* H2_ad → 2 H_ad on Mo(321) with a preadsorbed F layer of 10.8 atoms nm⁻², 1.11 nm² cell: rev-vdW-DF2 (remark: this method missed its lab check on clean surfaces' barriers; it binds differently on the clean surface) ΔETS relative to the clean surface (gas-phase reference for both) 0.75 eV
* the reaction CH3CH2OH* → CH3CHOH* + H* on Ru(0001) precovered with 1.3 PhEt per nm², 1.59 nm² cell, PhEt: ethylbenzene: RPBE//rev-vdW-DF2 (remark: the clean surface's cell may differ in width) ΔETS relative to the clean surface (gas-phase reference for both) 0.62 eV
* the reaction RhCp(CO)2* + O* → Rh(CO)2* + cyclo[CH(O)CHCHCHCH]* on Rh(111) precovered with 10.2 O per nm², 1.57 nm² cell: rev-vdW-DF2 (remark: this method missed its lab check on clean surfaces' barriers; the barrier may be far too high, as the path may not begin at the reactant's lowest pose; the layer rearranges into a higher form than its reference, and a lower one may exist; the barrier may be too low, as DFT didn't follow the whole path; only an estimate, as no saddle converged; the clean surface's cell may differ in width; the clean surface's value is doubtful) ΔETS relative to the clean surface (gas-phase reference for both) 3.03 eV